| Crystal | Space group | Method | Mean linear thermal expansion (100 K) [ppm/K] | Mean linear thermal expansion (200 K) [ppm/K] | Mean linear thermal expansion (300 K) [ppm/K] | Mean linear thermal expansion (400 K) [ppm/K] | Mean linear thermal expansion (500 K) [ppm/K] | Mean linear thermal expansion (700 K) [ppm/K] | experiment |
|---|---|---|---|---|---|---|---|---|---|
| fcc Ir | Fm-3m | DFT-r2SCAN | 4.6 | 6.1 | 6.4 | 6.6 | 6.7 | 6.8 | linear thermal expansion coefficient = 6.6 10⁻⁶/K (fcc, 293 K) |